Simulation summary

We ran PBEsol on RuNiAl2 (space group P4/mmm) (-1.6% biaxial strain in the (001) plane) and found that its average volume per atom is 12.4 A^3/atom.